First-principles data

When ferroelectric lithium niobate (wavelength: 1064) is calculated with at 1064 nm, r2SCAN carried to HSE06's gap by Miller's rule, the phase-matched effective d at 1064 nm in the best direction is 0.00 pm/V, the phase-matched d²/n³ at 1064 nm is 0.00 pm²/V², the powder's d at 1064 nm is 10.50 pm/V and the largest d for like polarisations at 1064 nm is 18.26 pm/V.
When tetragonal CaTiN₂ [I-42d] (wavelength: 1064) is calculated with at 1064 nm, r2SCAN carried to HSE06's gap by Miller's rule, the phase-matched effective d at 1064 nm in the best direction is 0.00 pm/V, the phase-matched d²/n³ at 1064 nm is 0.00 pm²/V², the powder's d at 1064 nm is 15.99 pm/V and the largest d for like polarisations at 1064 nm is 21.85 pm/V.
When K2CdSiS4 [I-4] (wavelength: 1064) is calculated with at 1064 nm, r2SCAN carried to HSE06's gap by Miller's rule, the phase-matched effective d at 1064 nm in the best direction is 7.72 pm/V, the phase-matched d²/n³ at 1064 nm is 7.544 pm²/V², the powder's d at 1064 nm is 7.24 pm/V and the largest d for like polarisations at 1064 nm is 9.89 pm/V.
When Rb2LiVO4 [Cmc21] (wavelength: 1064) is calculated with at 1064 nm, r2SCAN carried to HSE06's gap by Miller's rule, the phase-matched effective d at 1064 nm in the best direction is 0.00 pm/V, the phase-matched d²/n³ at 1064 nm is 0.00 pm²/V², the powder's d at 1064 nm is 1.20 pm/V and the largest d for like polarisations at 1064 nm is 1.98 pm/V.
We ran at 1064 nm, r2SCAN carried to HSE06's gap by Miller's rule on rhombohedral KSnH₃ [R3m] (wavelength: 1064) and found that its phase-matched effective d at 1064 nm in the best direction is 0.00 pm/V, its phase-matched d²/n³ at 1064 nm is 0.00 pm²/V², its powder's d at 1064 nm is 5.49 pm/V and its largest d for like polarisations at 1064 nm is 7.16 pm/V.
We ran at 1064 nm, r2SCAN carried to HSE06's gap by Miller's rule on monoclinic LaBiSb₂O₈ [C2] (wavelength: 1064) and found that its phase-matched effective d at 1064 nm in the best direction is 1.76 pm/V, its phase-matched d²/n³ at 1064 nm is 0.331 pm²/V², its powder's d at 1064 nm is 1.41 pm/V and its largest d for like polarisations at 1064 nm is 2.50 pm/V.
When triclinic Cd₂B₅O₉At·H₂O [P1] (wavelength: 1064) is calculated with at 1064 nm, r2SCAN carried to HSE06's gap by Miller's rule, the phase-matched effective d at 1064 nm in the best direction is 3.35 pm/V, the phase-matched d²/n³ at 1064 nm is 1.86 pm²/V², the powder's d at 1064 nm is 3.39 pm/V and the largest d for like polarisations at 1064 nm is 5.09 pm/V.
When tetragonal CaMgSi₂N₄ [I-4] (wavelength: 1064) is calculated with at 1064 nm, r2SCAN carried to HSE06's gap by Miller's rule, the phase-matched effective d at 1064 nm in the best direction is 0.00 pm/V, the phase-matched d²/n³ at 1064 nm is 0.00 pm²/V², the powder's d at 1064 nm is 1.96 pm/V and the largest d for like polarisations at 1064 nm is 2.67 pm/V.
When orthorhombic CaPbTi₂O₆ [Pmm2] (wavelength: 1064) is calculated with at 1064 nm, r2SCAN carried to HSE06's gap by Miller's rule, the phase-matched effective d at 1064 nm in the best direction is 11.32 pm/V, the phase-matched d²/n³ at 1064 nm is 12.72 pm²/V², the powder's d at 1064 nm is 10.65 pm/V and the largest d for like polarisations at 1064 nm is 13.32 pm/V.
We ran at 1064 nm, r2SCAN carried to HSE06's gap by Miller's rule on Pb2(CO3)F2 [Cm] (wavelength: 1064) and found that its phase-matched effective d at 1064 nm in the best direction is 2.17 pm/V, its phase-matched d²/n³ at 1064 nm is 0.77 pm²/V², its powder's d at 1064 nm is 1.86 pm/V and its largest d for like polarisations at 1064 nm is 3.46 pm/V.